Relaxed structures from a DFT study of Pt on Si's site at the Frank partial of vacancy type in Si (Fd-3m)

They can include metastable forms and reference structures, such as a clean host or a free molecule. Learned potentials proposed many of the starting structures, and made any amorphous part.

The defect in the dipole's cell (PtSi615, charge -1, net moment 1 μB), relaxed in r2SCAN:
616
Lattice="21.269 -20.057 -2.2998 19.0102 20.057 1.6686 0 0 15.3992" pbc="T T T"
Si 34.019 -6.042 -0.564
Si 34.012 -3.641 -0.571
Si 29.54 -3.153 -0.567
Si 36.249 -2.787 -0.591
Si 36.227 -0.391 -0.596
Si 31.846 -7.055 -0.533
Si 22.991 -13.389 -0.356
Si 23.024 -11.038 -0.364
Si 29.712 -10.604 -0.443
Si 25.252 -10.169 -0.395
Si 25.284 -7.813 -0.4
Si 20.748 -7.291 -0.361
Si 27.47 -6.818 -0.44
Si 20.747 -4.985 -0.364
Si 27.49 -4.452 -0.419
Si 16.353 -4.165 -0.352
Si 22.949 -4.211 -0.37
Si 18.623 -1.136 -0.388
Si 18.422 -17.279 -0.318
Si 20.698 -16.527 -0.333
Si 20.734 -14.177 -0.331
Si 16.198 -13.296 -0.288
Si 16.211 -10.939 -0.287
Si 18.491 -10.328 -0.325
Si 18.509 -8.012 -0.338
Si 14.025 -6.873 -0.292
Si 14.045 -4.54 -0.333
Si 22.819 -1.928 -0.324
Si 11.763 -9.703 -0.187
Si 11.734 -7.317 -0.159
Si 24.941 -1.127 -0.232
Si 24.841 1.145 -0.222
Si 7.359 -6.05 -0.079
Si 27.095 1.446 -0.062
Si 7.391 -3.633 -0.038
Si 9.662 -2.884 -0.045
Si 0.551 0.39 0.038
Si 2.804 -0.382 0.054
Si 7.311 0.437 0.135
Si 9.549 -0.349 0.244
Si 13.196 -1.365 1.266
Si 32.776 -0.428 1.314
Si 39.676 -0.381 1.323
Si 37.421 0.393 1.311
Si 30.574 0.563 1.278
Si 30.701 -6.33 1.395
Si 30.694 -3.9 1.367
Si 32.856 -2.868 1.355
Si 15.476 -1.138 1.418
Si 30.654 3.021 1.419
Si 32.912 3.719 1.394
Si 32.939 6.121 1.425
Si 26.366 -13.262 1.541
Si 26.393 -10.887 1.527
Si 28.573 -9.89 1.488
Si 28.601 -7.503 1.482
Si 24.133 -7.135 1.534
Si 24.153 -4.807 1.542
Si 26.329 -3.821 1.514
Si 19.648 -1.917 1.542
Si 15.453 1.127 1.515
Si 28.557 7.37 1.502
Si 28.525 9.754 1.527
Si 21.851 -17.289 1.589
Si 24.112 -16.493 1.577
Si 17.316 -14.121 1.629
Si 24.137 -14.131 1.567
Si 19.593 -13.422 1.599
Si 19.625 -11.082 1.595
Si 21.879 -10.315 1.566
Si 15.117 -10.081 1.646
Si 21.908 -7.982 1.559
Si 15.117 -7.738 1.628
Si 17.407 -7.234 1.59
Si 17.434 -4.937 1.574
Si 19.654 -4.222 1.563
Si 12.972 -3.65 1.591
Si 26.357 -1.51 1.583
Si 21.796 -1.151 1.589
Pt 28.2 0.092 1.601
Si 21.754 1.15 1.645
Si 17.563 1.946 1.583
Si 23.972 4.177 1.63
Si 26.273 4.577 1.622
Si 19.572 5.001 1.65
Si 26.271 6.909 1.603
Si 21.794 8.036 1.641
Si 21.803 10.356 1.646
Si 24.083 10.982 1.613
Si 24.094 13.344 1.628
Si 12.844 -10.627 1.723
Si 23.907 1.9 1.718
Si 17.371 4.224 1.666
Si 12.779 4.416 1.734
Si 19.555 7.309 1.666
Si 14.994 7.804 1.711
Si 15.021 10.164 1.72
Si 17.249 11.041 1.688
Si 17.272 13.395 1.694
Si 19.529 14.186 1.669
Si 19.552 16.537 1.682
Si 21.827 17.291 1.67
Si 8.416 -6.991 1.83
Si 10.661 -6.362 1.791
Si 10.666 -3.944 1.837
Si 12.804 6.793 1.754
Si 10.561 10.595 1.778
Si 3.97 -3.55 1.917
Si 6.243 -2.802 1.905
Si 10.696 3.141 1.933
Si 6.227 3.656 1.939
Si 6.238 6.05 1.913
Si 8.418 7.049 1.88
Si 6.189 -0.389 2.035
Si 3.948 0.405 1.99
Si 3.989 2.798 1.952
Si 10.57 0.676 2.226
Si 12.618 -0.118 3.132
Si 29.677 -0.794 3.237
Si 36.273 -0.393 3.22
Si 34.026 0.404 3.197
Si 31.851 -7.062 3.315
Si 34.024 -6.05 3.28
Si 34.025 -3.652 3.268
Si 29.618 -3.208 3.348
Si 36.259 -2.789 3.251
Si 34.017 2.827 3.302
Si 36.29 3.568 3.286
Si 29.712 -10.605 3.408
Si 27.475 -6.808 3.421
Si 27.505 -4.437 3.423
Si 16.479 -1.897 3.361
Si 14.238 1.583 3.433
Si 29.635 4.022 3.373
Si 29.633 6.427 3.41
Si 31.877 7.045 3.367
Si 18.428 -17.278 3.534
Si 20.703 -16.526 3.519
Si 20.737 -14.176 3.52
Si 22.993 -13.388 3.495
Si 23.027 -11.036 3.487
Si 18.485 -10.335 3.525
Si 25.255 -10.167 3.458
Si 18.508 -8.016 3.511
Si 25.289 -7.81 3.454
Si 20.749 -7.291 3.487
Si 20.752 -4.982 3.484
Si 14.045 -4.54 3.517
Si 16.353 -4.165 3.497
Si 22.956 -4.207 3.467
Si 22.875 -1.92 3.485
Si 18.625 -1.137 3.454
Si 25.021 -1.145 3.467
Si 18.58 1.163 3.507
Si 27.374 1.265 3.549
Si 27.35 3.613 3.519
Si 25.184 7.777 3.53
Si 25.175 10.121 3.53
Si 27.448 10.68 3.468
Si 16.185 -13.316 3.562
Si 16.203 -10.953 3.563
Si 14.025 -6.873 3.558
Si 25.044 1.119 3.587
Si 20.727 1.93 3.556
Si 13.982 3.866 3.632
Si 20.672 4.237 3.566
Si 16.172 4.818 3.601
Si 22.89 4.954 3.551
Si 16.163 7.145 3.626
Si 22.898 7.254 3.559
Si 18.39 7.994 3.596
Si 18.402 10.327 3.606
Si 20.656 11.098 3.576
Si 20.678 13.438 3.587
Si 16.124 14.137 3.623
Si 22.955 14.144 3.561
Si 16.137 16.502 3.625
Si 18.397 17.299 3.61
Si 11.763 -9.704 3.664
Si 11.734 -7.317 3.691
Si 11.666 7.487 3.692
Si 11.7 9.877 3.694
Si 13.877 10.884 3.652
Si 13.897 13.262 3.651
Si 7.358 -6.049 3.771
Si 7.39 -3.632 3.812
Si 9.661 -2.883 3.804
Si 9.559 6.317 3.803
Si 2.804 -0.381 3.903
Si 0.552 0.39 3.886
Si 7.364 2.872 3.868
Si 9.549 3.887 3.852
Si 7.308 0.438 3.986
Si 9.547 -0.349 4.094
Si 13.195 -1.365 5.114
Si 32.982 -0.439 5.13
Si 30.759 0.335 5.053
Si 30.757 -3.95 5.247
Si 32.912 -2.879 5.206
Si 39.677 -0.38 5.172
Si 37.425 0.393 5.16
Si 30.618 2.905 5.248
Si 32.882 3.66 5.245
Si 28.576 -9.892 5.341
Si 28.611 -7.506 5.335
Si 30.729 -6.361 5.264
Si 15.475 -1.137 5.263
Si 32.921 6.082 5.275
Si 21.85 -17.29 5.442
Si 24.111 -16.494 5.429
Si 24.137 -14.131 5.418
Si 19.593 -13.422 5.449
Si 26.366 -13.263 5.392
Si 19.624 -11.083 5.445
Si 26.395 -10.888 5.378
Si 21.878 -10.315 5.416
Si 21.903 -7.982 5.409
Si 17.406 -7.236 5.438
Si 24.129 -7.136 5.384
Si 17.434 -4.937 5.421
Si 24.139 -4.807 5.389
Si 19.655 -4.222 5.409
Si 26.328 -3.857 5.37
Si 12.971 -3.65 5.44
Si 19.668 -1.915 5.372
Si 21.825 -1.154 5.403
Si 15.45 1.128 5.36
Si 17.56 1.947 5.423
Si 26.278 4.542 5.438
Si 26.279 6.886 5.436
Si 28.56 7.369 5.351
Si 28.525 9.753 5.378
Si 17.316 -14.123 5.479
Si 15.112 -10.089 5.495
Si 15.115 -7.744 5.477
Si 26.127 -1.557 5.47
Si 21.804 1.147 5.455
Si 23.976 1.883 5.491
Si 17.37 4.225 5.512
Si 23.977 4.164 5.463
Si 19.571 5.003 5.493
Si 19.554 7.31 5.513
Si 21.793 8.038 5.486
Si 21.802 10.357 5.494
Si 17.248 11.042 5.537
Si 24.082 10.985 5.46
Si 24.092 13.346 5.476
Si 17.272 13.395 5.542
Si 19.528 14.187 5.518
Si 19.552 16.537 5.53
Si 21.827 17.292 5.518
Si 12.839 -10.639 5.57
Si 10.66 -6.362 5.641
Si 12.779 4.416 5.583
Si 12.803 6.794 5.603
Si 14.993 7.804 5.56
Si 15.02 10.165 5.57
Si 10.562 10.591 5.627
Si 8.415 -6.991 5.679
Si 10.666 -3.944 5.687
Si 27.755 0.158 5.722
Si 8.418 7.048 5.731
Si 3.969 -3.549 5.768
Si 6.242 -2.801 5.755
Si 3.944 0.405 5.842
Si 3.987 2.797 5.803
Si 10.695 3.141 5.782
Si 6.226 3.656 5.79
Si 6.237 6.049 5.763
Si 6.187 -0.388 5.886
Si 10.571 0.675 6.076
Si 29.692 -0.679 6.89
Si 12.62 -0.118 6.982
Si 34.035 -6.055 7.137
Si 34.045 -3.658 7.129
Si 29.59 -3.154 7.13
Si 36.275 -2.79 7.109
Si 36.307 -0.395 7.091
Si 34.078 0.404 7.069
Si 36.291 3.569 7.136
Si 31.866 -7.079 7.181
Si 16.487 -1.897 7.202
Si 34.022 2.822 7.155
Si 29.624 3.978 7.207
Si 31.869 7.029 7.214
Si 22.992 -13.388 7.345
Si 23.026 -11.035 7.337
Si 29.714 -10.608 7.26
Si 25.255 -10.164 7.307
Si 25.29 -7.805 7.302
Si 20.741 -7.296 7.337
Si 27.479 -6.804 7.268
Si 20.741 -4.989 7.334
Si 27.511 -4.428 7.277
Si 16.353 -4.165 7.344
Si 22.942 -4.215 7.32
Si 18.636 -1.137 7.287
Si 18.593 1.163 7.334
Si 14.24 1.583 7.28
Si 29.627 6.399 7.25
Si 27.447 10.679 7.317
Si 18.423 -17.278 7.389
Si 20.699 -16.527 7.371
Si 20.735 -14.176 7.37
Si 16.18 -13.321 7.411
Si 16.199 -10.958 7.413
Si 18.481 -10.34 7.374
Si 18.502 -8.021 7.361
Si 14.024 -6.875 7.406
Si 14.045 -4.541 7.365
Si 22.79 -1.932 7.355
Si 24.902 -1.114 7.39
Si 20.744 1.929 7.367
Si 27.32 3.678 7.387
Si 20.67 4.235 7.407
Si 16.172 4.817 7.449
Si 22.887 4.949 7.387
Si 22.899 7.251 7.399
Si 25.185 7.771 7.362
Si 18.389 7.994 7.444
Si 25.175 10.118 7.371
Si 20.655 11.099 7.425
Si 20.677 13.439 7.437
Si 22.954 14.146 7.41
Si 11.762 -9.707 7.512
Si 11.734 -7.319 7.539
Si 24.873 1.151 7.495
Si 13.983 3.866 7.481
Si 16.163 7.145 7.475
Si 11.668 7.487 7.543
Si 11.701 9.876 7.546
Si 18.402 10.327 7.455
Si 13.879 10.884 7.503
Si 13.899 13.262 7.501
Si 16.126 14.136 7.473
Si 16.14 16.501 7.474
Si 18.399 17.299 7.46
Si 7.357 -6.048 7.62
Si 27.151 1.378 7.623
Si 7.389 -3.632 7.662
Si 9.661 -2.883 7.654
Si 0.543 0.39 7.743
Si 7.364 2.872 7.718
Si 9.549 3.886 7.702
Si 9.56 6.317 7.654
Si 2.798 -0.381 7.757
Si 7.308 0.437 7.837
Si 9.549 -0.349 7.944
Si 30.701 0.357 8.875
Si 32.899 -2.865 9.046
Si 13.206 -1.365 8.961
Si 32.938 -0.425 8.962
Si 39.673 -0.38 9.039
Si 37.419 0.393 9.037
Si 30.717 -6.325 9.095
Si 30.723 -3.89 9.063
Si 15.488 -1.138 9.11
Si 30.605 2.908 9.104
Si 32.874 3.655 9.094
Si 32.916 6.077 9.124
Si 26.367 -13.261 9.241
Si 26.396 -10.885 9.227
Si 28.577 -9.887 9.189
Si 28.612 -7.498 9.183
Si 24.124 -7.141 9.233
Si 24.126 -4.813 9.24
Si 26.315 -3.866 9.218
Si 19.628 -1.919 9.232
Si 15.461 1.128 9.201
Si 28.555 7.358 9.194
Si 28.524 9.747 9.224
Si 21.851 -17.29 9.292
Si 24.112 -16.493 9.278
Si 17.308 -14.127 9.33
Si 24.137 -14.13 9.267
Si 19.587 -13.426 9.299
Si 19.62 -11.086 9.295
Si 21.875 -10.318 9.265
Si 15.109 -10.091 9.345
Si 21.898 -7.985 9.259
Si 15.111 -7.746 9.326
Si 17.401 -7.239 9.288
Si 17.427 -4.941 9.271
Si 19.646 -4.225 9.26
Si 12.974 -3.649 9.289
Si 26.073 -1.575 9.339
Si 21.771 -1.149 9.275
Si 21.707 1.151 9.323
Si 17.574 1.945 9.26
Si 23.948 4.191 9.322
Si 26.248 4.589 9.297
Si 19.571 5 9.339
Si 26.264 6.919 9.288
Si 21.794 8.034 9.33
Si 21.802 10.355 9.34
Si 24.081 10.984 9.304
Si 24.092 13.346 9.323
Si 12.835 -10.64 9.419
Si 23.846 1.919 9.388
Si 17.372 4.222 9.359
Si 12.781 4.415 9.434
Si 19.555 7.308 9.359
Si 14.995 7.804 9.411
Si 15.021 10.165 9.421
Si 17.249 11.042 9.388
Si 17.272 13.395 9.395
Si 19.528 14.187 9.369
Si 19.551 16.538 9.383
Si 21.826 17.292 9.37
Si 8.416 -6.99 9.527
Si 10.661 -6.361 9.489
Si 10.668 -3.943 9.536
Si 12.805 6.793 9.454
Si 10.569 10.58 9.488
Si 3.969 -3.551 9.618
Si 6.242 -2.801 9.605
Si 27.695 0.121 9.616
Si 10.698 3.14 9.632
Si 6.227 3.655 9.64
Si 6.238 6.048 9.614
Si 8.419 7.046 9.582
Si 6.186 -0.389 9.736
Si 3.942 0.404 9.693
Si 3.988 2.797 9.653
Si 10.577 0.674 9.925
Si 29.654 -0.665 10.751
Si 12.629 -0.116 10.829
Si 33.988 0.4 10.944
Si 31.852 -7.057 11.019
Si 34.024 -6.044 10.986
Si 34.022 -3.645 10.979
Si 29.573 -3.141 10.977
Si 36.257 -2.788 10.959
Si 36.248 -0.392 10.954
Si 34 2.819 11.012
Si 36.277 3.564 10.988
Si 29.714 -10.607 11.106
Si 27.477 -6.801 11.116
Si 27.502 -4.424 11.127
Si 16.479 -1.897 11.061
Si 14.254 1.582 11.128
Si 29.609 3.981 11.062
Si 29.62 6.401 11.101
Si 31.863 7.027 11.063
Si 18.42 -17.279 11.236
Si 20.698 -16.528 11.218
Si 20.734 -14.177 11.219
Si 22.991 -13.388 11.194
Si 23.026 -11.036 11.186
Si 18.478 -10.342 11.224
Si 25.254 -10.164 11.156
Si 18.499 -8.023 11.211
Si 25.288 -7.805 11.151
Si 20.738 -7.3 11.187
Si 20.734 -4.993 11.184
Si 14.045 -4.54 11.216
Si 16.352 -4.165 11.196
Si 22.934 -4.218 11.173
Si 22.756 -1.938 11.212
Si 18.625 -1.137 11.157
Si 18.558 1.163 11.2
Si 20.697 1.935 11.246
Si 27.298 3.712 11.225
Si 25.175 7.791 11.218
Si 25.171 10.131 11.221
Si 27.447 10.68 11.164
Si 16.174 -13.323 11.261
Si 16.196 -10.959 11.262
Si 14.024 -6.874 11.256
Si 24.861 -1.117 11.254
Si 24.806 1.15 11.336
Si 13.986 3.864 11.331
Si 20.659 4.241 11.263
Si 16.176 4.815 11.299
Si 22.874 4.963 11.252
Si 16.166 7.143 11.325
Si 22.891 7.262 11.255
Si 18.393 7.991 11.294
Si 18.403 10.325 11.305
Si 20.657 11.096 11.275
Si 20.677 13.436 11.287
Si 16.128 14.136 11.328
Si 22.955 14.142 11.26
Si 16.144 16.501 11.333
Si 18.401 17.299 11.316
Si 11.762 -9.704 11.36
Si 11.733 -7.317 11.389
Si 27.074 1.422 11.425
Si 11.671 7.481 11.396
Si 11.706 9.869 11.403
Si 13.881 10.882 11.357
Si 13.902 13.261 11.359
Si 7.358 -6.05 11.469
Si 7.391 -3.633 11.511
Si 9.663 -2.884 11.504
Si 9.562 6.314 11.504
Si 2.8 -0.383 11.61
Si 0.546 0.39 11.6
Si 7.365 2.871 11.567
Si 9.551 3.884 11.552
Si 7.311 0.436 11.684
Si 9.551 -0.349 11.792
Si 13.199 -1.363 12.814
Si 30.519 0.366 12.841
Si 30.706 -6.321 12.943
Si 30.703 -3.888 12.917
Si 32.872 -2.861 12.904
Si 32.818 -0.42 12.858
Si 39.659 -0.38 12.886
Si 37.395 0.392 12.885
Si 32.852 3.653 12.948
Si 28.576 -9.891 13.034
Si 28.609 -7.505 13.028
Si 15.479 -1.137 12.967
Si 30.569 2.921 12.976
Si 32.907 6.076 12.975
Si 28.552 7.368 13.044
Si 21.851 -17.29 13.139
Si 24.112 -16.493 13.127
Si 24.137 -14.131 13.116
Si 19.589 -13.424 13.147
Si 26.366 -13.263 13.089
Si 19.623 -11.084 13.143
Si 26.395 -10.887 13.075
Si 21.877 -10.316 13.114
Si 21.901 -7.982 13.107
Si 17.404 -7.236 13.139
Si 24.127 -7.135 13.082
Si 17.43 -4.938 13.123
Si 24.131 -4.805 13.09
Si 19.649 -4.224 13.114
Si 26.32 -3.849 13.071
Si 12.973 -3.649 13.139
Si 19.64 -1.918 13.096
Si 15.454 1.128 13.064
Si 17.564 1.946 13.132
Si 26.259 6.931 13.135
Si 28.523 9.753 13.072
Si 17.31 -14.124 13.177
Si 15.113 -10.085 13.194
Si 15.114 -7.741 13.176
Si 26.061 -1.554 13.188
Si 21.787 -1.15 13.151
Si 21.701 1.151 13.179
Si 17.37 4.224 13.215
Si 23.947 4.189 13.175
Si 26.242 4.606 13.151
Si 19.57 5.002 13.199
Si 19.554 7.309 13.214
Si 21.793 8.037 13.19
Si 21.802 10.357 13.194
Si 17.251 11.04 13.239
Si 24.082 10.984 13.161
Si 24.093 13.345 13.176
Si 17.274 13.394 13.247
Si 19.53 14.185 13.221
Si 19.552 16.536 13.236
Si 21.827 17.29 13.222
Si 12.839 -10.631 13.268
Si 10.661 -6.362 13.34
Si 23.838 1.915 13.257
Si 12.783 4.411 13.284
Si 12.807 6.789 13.306
Si 14.997 7.802 13.261
Si 15.023 10.163 13.273
Si 10.563 10.593 13.329
Si 8.416 -6.991 13.378
Si 10.667 -3.944 13.386
Si 27.581 0.249 13.412
Si 8.419 7.046 13.429
Si 3.971 -3.551 13.469
Si 6.244 -2.802 13.454
Si 3.95 0.404 13.541
Si 3.99 2.797 13.502
Si 10.698 3.139 13.482
Si 6.227 3.656 13.489
Si 6.239 6.049 13.462
Si 6.191 -0.39 13.585
Si 10.572 0.674 13.775
Si 12.621 -0.118 14.682
Si 29.366 -0.699 14.791
Si 33.953 0.401 14.803
Si 36.279 3.565 14.832
Si 16.477 -1.897 14.913
Si 34.002 2.826 14.858
Si 29.6 4.015 14.92
Si 31.867 7.041 14.912
Si 14.242 1.581 14.985
Si 29.621 6.422 14.952
Si 27.448 10.679 15.016
Si 18.574 1.164 15.062
Si 20.72 1.932 15.117
Si 27.29 3.717 15.065
Si 20.667 4.239 15.119
Si 22.884 4.957 15.112
Si 22.896 7.256 15.11
Si 25.182 7.778 15.081
Si 18.391 7.992 15.147
Si 25.174 10.122 15.078
Si 20.658 11.097 15.127
Si 20.679 13.436 15.138
Si 22.956 14.142 15.112
Si 13.984 3.863 15.184
Si 16.173 4.816 15.152
Si 16.165 7.143 15.177
Si 11.668 7.487 15.242
Si 11.7 9.878 15.246
Si 18.404 10.325 15.157
Si 13.877 10.886 15.204
Si 13.895 13.266 15.206
Si 16.123 14.138 15.176
Si 16.134 16.503 15.181
Si 18.394 17.299 15.164
Si 7.365 2.872 15.417
Si 9.55 3.887 15.401
Si 9.561 6.317 15.353
